dissociative electron capture by gaseous Si(SiH3)3 to form the Si(SiH3)2⁻ anion and neutral SiH3
functional: ωB97M-V//ωB97X-D3(BJ)
remark: not checked against measurements
minimum energy thermochemically required for the reaction at 0 K: 0.59 eV

the gas-phase dissociative ionization e⁻ + HfF2(OH) → HfF2 + OH⁺ + 2 e⁻
functional: ωB97M-V//ωB97X-D3(BJ)
remark: not checked against measurements; the spin-orbit correction may lower a closed shell slightly too much
minimum energy thermochemically required for the reaction at 0 K: 18.40 eV

dissociative electron capture by gaseous FeF2(CO) to form the FeF2⁻ anion and neutral CO
functional: B2GP-PLYP-D3(BJ)//ωB97X-D3(BJ)
remark: not checked against measurements; spin-contaminated
minimum energy thermochemically required for the reaction at 0 K: -0.80 eV

gas-phase ion-pair formation e⁻ + SnMeCl2 → SnMeCl⁺ + Cl⁻ + e⁻
functional: B2GP-PLYP-D3(BJ)//ωB97X-D3(BJ)
remark: not checked against measurements
minimum energy thermochemically required for the reaction at 0 K: 7.45 eV

gas-phase dissociative ionization e⁻ + CF3CHFCF3 → i-C3F7⁺ + H + 2 e⁻, parent molecule: 1,1,1,2,3,3,3-heptafluoropropane
functional: r²SCAN-D4//ωB97X-D3(BJ)
minimum energy thermochemically required for the reaction at 0 K: 14.10 eV

the gas-phase dissociative ionization e⁻ + C2F5CH2OH → CF3CF2CHOH + H⁺ + 2 e⁻, parent molecule: 2,2,3,3,3-pentafluoro-1-propanol
functional: PBE0-D3(BJ)//ωB97X-D3(BJ)
minimum energy thermochemically required for the reaction at 0 K: 17.46 eV

gas-phase electron-impact dissociative ionization e + TiF2Cl → TiF2⁺ + Cl + 2e
functional: r²SCAN-D4//ωB97X-D3(BJ)
remark: not checked against measurements
minimum energy thermochemically required for the reaction at 0 K: 12.79 eV

the gas-phase ion-pair formation e⁻ + HiPr-amd → iPr-amd⁺ (rearranged) + H⁻ + e⁻, parent molecule: N,N'-diisopropylacetamidine
functional: PBE0-D3(BJ)//ωB97X-D3(BJ)
remark: not checked against measurements
minimum energy thermochemically required for the reaction at 0 K: 8.94 eV

dissociative electron ionisation of isolated Ru(C2H4)(CO)2 (products: Ru(CO)2, C2H4⁺, 2 e⁻)
functional: B2GP-PLYP-D3(BJ)//ωB97X-D3(BJ)
remark: not checked against measurements
minimum energy thermochemically required for the reaction at 0 K: 11.93 eV

gas-phase dissociative ionization e⁻ + Hf(tBu)Cl3 → HfCl3 + tBu⁺ + 2 e⁻
functional: B2GP-PLYP-D3(BJ)//ωB97X-D3(BJ)
remark: not checked against measurements
minimum energy thermochemically required for the reaction at 0 K: 9.78 eV

gas-phase dissociative ionization e⁻ + Ir(EtCp)2 → Ir(EtCp) + EtCp⁺ + 2 e⁻
functional: PBE0-D3(BJ)//ωB97X-D3(BJ)
remark: not checked against measurements; a ground state's spin is unsure
minimum energy thermochemically required for the reaction at 0 K: 12.40 eV

the gas-phase dissociative electron attachment e⁻ + GeH2Br → GeH2 + Br⁻
functional: PBE0-D3(BJ)//ωB97X-D3(BJ)
remark: not checked against measurements
minimum energy thermochemically required for the reaction at 0 K: -0.66 eV